According to RPBE, the (0001) surface of Na2PdPtIn [P3m1] (remark: on the second side of (0001), C next to Na and Pt, O to In and Na) has a dissociative chemisorption energy of CO$_2$ with fragments on neighbouring sites at the RPBE level of 0.49 eV. According to RPBE, the cubic ordered RhIn$_{0.5}$Al$_{0.5}$(110) surface [Fm-3m] (remark: on (110), C next to Rh, O to Al, In and Rh) has a dissociative chemisorption energy of CO$_2$ with fragments on neighbouring sites at the RPBE level of -0.29 eV. According to RPBE, the monoclinic NaNi$_{30}$Zn$_{20}$InGe$_4$(001) surface [C2/m] (remark: on the NaNi4Zn2In side of (001), C next to Na and Ni, O to Na, Ni and Zn) has a dissociative chemisorption energy of CO$_2$ with fragments on neighbouring sites at the RPBE level of -0.06 eV. According to RPBE, the rhombohedral Ca$_2$Ag$_{17}$(10-11) surface [R-3m] (remark: on (10−11), C next to Ag, O to Ag and Ca) has a dissociative chemisorption energy of CO$_2$ with fragments on neighbouring sites at the RPBE level of 1.11 eV. At the RPBE level, the tetragonal LaNiIrAs$_2$(112) surface [P4/nmm] (remark: on (112), C next to Ir, O to La and Ni) shows a dissociative chemisorption energy of CO$_2$ with fragments on neighbouring sites at the RPBE level of -0.35 eV. At the RPBE level, the rhombohedral Ba$_2$Pd$_3$Ag$_8$Cd$_6$(10-11) surface [R-3m] (remark: on (10−11), C next to Pd, O to Ag, Ba and Cd) shows a dissociative chemisorption energy of CO$_2$ with fragments on neighbouring sites at the RPBE level of 0.06 eV. According to RPBE, the orthorhombic NaNi$_{34}$Zn$_{23}$GaGe$_5$(001) surface [Cmmm] (remark: on the NaNi6Ge side of (001), next to Na and Ni) has a dissociative chemisorption energy of CO$_2$ with fragments on neighbouring sites at the RPBE level of -1.43 eV. At the RPBE level, the (101) surface of MnSnSb2 [I-42d] (remark: on (101), C next to Mn, O to Mn and Sb) shows a dissociative chemisorption energy of CO$_2$ with fragments on neighbouring sites at the RPBE level of 0.66 eV.